DFT results

IrRuCu2Al4 (Cmm2) by HSE06 hybrid DFT => electronic DOS in a window of about ±0.2 eV centered on the Fermi energy 0.280 states/eV per atom
AlNiTa (Imma) by HSEsol => volume per atom 14 Å³/atom
Cu2Nb (I4/mmm) by DFT (PBEsol) => bulk modulus K 174 GPa
Al4InSbAs4 (R3m) by PET-OMAD-S (machine-learned potential) => bulk modulus K 60 GPa
RuScGe (P-62m) by HISS => electronic DOS in a window of about ±0.2 eV centered on the Fermi energy 0.103 states/eV per atom
LaAlGa2 (P-3m1) by HSE06 hybrid DFT (remark: without LO-TO splitting) => ω_max(Γ) 285 cm^-1
NaTlS (P4/nmm) by PET-OMAD-S+D3(BJ) (machine-learned potential) (remark: without LO-TO splitting) => ω_max(Γ) 235 cm^-1
Rb3Cs2H5 (C2/m) by r2SCAN meta-GGA => min. optical phonon freq. at Γ (imag. as negative) 18.82 cm^-1, mean clamped-ion dielectric constant 2.724, directionally averaged long-wavelength refractive index 1.651
Al4PAs2Sb (P-4m2) by DFT (PBEsol) => elastic Debye temperature θ_D 371.1 K
NbV3N4 (Pmm2) by GAM => electronic DOS in a window of about ±0.2 eV centered on the Fermi energy 0.143 states/eV per atom
Au5Ta (Cmmm) by DFT (PBEsol) => elastic Debye temperature θ_D 180.0 K
V2Fe3Al (P4/mmm) by AM05 => magnetic moment per atom 0.1 μB/atom
AuCaSi2 (P63/mmc) by AM05 => electronic DOS in a window of about ±0.2 eV centered on the Fermi energy 0.328 states/eV per atom
Rh6Ti2B (Fm-3m) by PET-MAD-S 1.6 (machine-learned potential) => heat of formation -0.7 eV per atom
ZrLa2MgO6 (R3) by DFT (PBEsol) => elastic Debye temperature θ_D 462.8 K
HgAg2SiS4 (Pmn21) by MACE-MPA-0 (machine-learned potential) => min. optical phonon freq. at Γ (imag. as negative) 23.06 cm^-1
NiNbSrAs2 (I-4m2) by PET-OMat-S (machine-learned potential) => heat of formation -0.7 eV per atom
Co2WTa3 (Fmm2), ε_biax = -1.5% in the (001) plane by r2SCAN+rVV10 => volume per atom 15 Å³/atom
NiVTi2 (P4/mmm) by r2SCAN+rVV10 => volume per atom 14 Å³/atom
Al5N2As3 (R3m), using the Ga5N2As3 cell parameters by HSE06 hybrid DFT => electronic DOS in a window of about ±0.2 eV centered on the Fermi energy 0.038 states/eV per atom
Au3Sr (R-3m), using the SrZn3 cell parameters by HSE06 hybrid DFT => electronic DOS in a window of about ±0.2 eV centered on the Fermi energy 0.206 states/eV per atom, average Fermi velocity 9.599 10⁵ m/s
Sn3AgAu4 (Pmm2), +1% axial strain in the [001] direction by PET-OMat-S (machine-learned potential) => min. optical phonon freq. at Γ (imag. as negative) 22.95 cm^-1
GeSi10C (P3m1), ε_biax = -3% in the (0001) plane by DFT (PBEsol) => volume per atom 18 Å³/atom
AlNiCoNb (F-43m), -1% axial strain in the [111] direction by DFT (PBEsol) => electronic DOS in a window of about ±0.2 eV centered on the Fermi energy 1.006 states/eV per atom, average Fermi velocity 2.103 10⁵ m/s, spin polarisation in the vicinity of the Fermi level -21.16 %, largest atomic spin magnetic moment 0.478 Bohr magnetons, energy relative to the unstrained structure 1.030 meV atom⁻¹, uniaxial stress (tension positive) -2.377 GPa
Ga4Al2P3As3 (P-4m2) by r2SCAN+D4 => orientationally averaged effective hole mass (harmonic average) 0.226 m0
NbBe5O6 (C2/m) by r2SCAN+D3(BJ)-ATM (remark: doubtful: a missing or small moment may come from starting with too little spin, or none) => calculated E_gap 0.0 eV
VCdMgO4 (Cm) by DFT-LDA => heat of formation -2.3 eV per atom
AlGaHgSc (Pmmm) by HISS => electronic DOS in a window of about ±0.2 eV centered on the Fermi energy 0.248 states/eV per atom, average Fermi velocity 10.12 10⁵ m/s, G_Hill 54.16 GPa, E_Hill 134.7 GPa, Poisson's ratio (Voigt–Reuss–Hill average) 0.243, speed of sound (longitudinal, polycrystalline) 4.543 km/s
alpha-germanium(II) telluride, pressurized to 0.5 GPa by DFT (PBEsol) => calculated minimum vertical band gap 0.478 eV
Hg2Au4YLa5 (I4mm) by r2SCAN+SOC => calculated E_gap 0.0 eV
Au2CdSnTe4 (I-42m) by HSE06 hybrid DFT => heat of formation -0.2 eV per atom
Mg2Be2Se3Te (R3m), +2% axial strain in the [1-100] direction by HSE06 hybrid DFT => calculated E_gap 2.0 eV